DFT results

subsurface interstitial O under the Si-terminated TaSi2(10-12) surface (1.0 O atoms/nm², most stable site up to 2.15 Å deep) was studied in rev-vdW-DF2, where its maximal displacement magnitude among host atoms equals 0.95 Å and its energy penalty for host lattice deformation equals 1.40 eV.

Within rev-vdW-DF2, the transition state for diffusion of N into the Si-terminated NiSi2(111) surface (2.0 N atoms/nm², between its most stable site on the surface and that up to 2.58 Å deep) is found to have a maximal displacement magnitude among host atoms of 0.57 Å and an energy penalty for host lattice deformation of 1.78 eV.

Within rev-vdW-DF2, subsurface interstitial S under the Mo(110) surface (1.8 S atoms/nm², most stable site 2.15 to 4.3 Å deep) (remark: metastable, as a structure with a displaced host atom lies over 1 eV lower) is found to have a maximal displacement magnitude among host atoms of 0.55 Å and an energy penalty for host lattice deformation of 3.68 eV.

Within rev-vdW-DF2, subsurface Cl interstitial in Ru(0001) (1.7 Cl atoms/nm², most stable site 2.15 to 4.3 Å deep) (remark: metastable, as a structure with a displaced host atom lies over 1 eV lower) is found to have a maximal displacement magnitude among host atoms of 0.89 Å and an energy penalty for host lattice deformation of 4.90 eV.

subsurface interstitial C under the Al/Co-terminated CoAl(110) surface (1.5 C atoms/nm², most stable site up to 2.15 Å deep) was studied in rev-vdW-DF2, where its maximal displacement magnitude among host atoms equals 0.87 Å and its energy penalty for host lattice deformation equals 1.24 eV.

Al-terminated RuAl(100) with subsurface interstitial H (1.4 H atoms/nm², most stable site 2.15 to 4.3 Å deep) was studied in rev-vdW-DF2, where its maximal displacement magnitude among host atoms equals 0.13 Å and its energy penalty for host lattice deformation equals 0.19 eV.

subsurface O interstitial in Rh(100) (the most weakly bound atom of an adsorbed layer of 10.4 O atoms/nm² (6 per cell), with the others left on the surface, most stable site 2.15 to 4.3 Å deep) was studied in rev-vdW-DF2 (remark: the layer reconstructs the surface, and other reconstructions may be lower), where its largest atomic displacement in the host lattice caused by all the cell's oxygen atoms together equals 1.50 Å and its E$_{strain}$ of the host lattice (whole cell, due to all O atoms) equals 3.42 eV.

atomic P on the Si-terminated C54-TiSi2(111) surface (axes a < b < c, 1.5 P atoms/nm², most stable site) was studied in rev-vdW-DF2 (remark: the clean surface is partly reconstructed), where its maximal displacement magnitude among host atoms equals 0.23 Å and its energy penalty for host lattice deformation equals 0.21 eV.

the transition state for H diffusion into Pd(111) (1.7 H atoms/nm², between its most stable site on the surface and that up to 2.15 Å deep) was studied in rev-vdW-DF2, where its maximal displacement magnitude among host atoms equals 0.11 Å and its energy penalty for host lattice deformation equals 0.13 eV.

Within rev-vdW-DF2, atomic silicon occupying a subsurface interstice of aluminum/scandium-terminated Al$_3$Sc(111) (1.1 Si atoms/nm², most stable site up to 2.15 Å deep) (remark: metastable, as a structure with a displaced host atom lies lower) is found to have a maximal displacement magnitude among host atoms of 1.04 Å and an energy penalty for host lattice deformation of 1.75 eV.

Al-terminated Al$_3$Ta(110) with P at the transition state for inward diffusion (1.4 P atoms/nm², between its most stable site on the surface and that 2.15 to 5 Å deep) was studied in rev-vdW-DF2 (remark: the saddle leads to a state with a displaced host atom), where its maximal displacement magnitude among host atoms equals 1.55 Å and its energy penalty for host lattice deformation equals 4.34 eV.

Within rev-vdW-DF2, atomic hydrogen occupying a subsurface interstice of nickel/silicon-terminated NiSi(111) (axes b < a < c, the most weakly bound atom of an adsorbed layer of 10.4 H atoms/nm² (8 per cell), with the others left on the surface, most stable site 2.15 to 4.3 Å deep) is found to have a largest atomic displacement in the host lattice caused by all the cell's hydrogen atoms together of 0.51 Å and an E$_{strain}$ of the host lattice (whole cell, due to all H atoms) of 1.08 eV.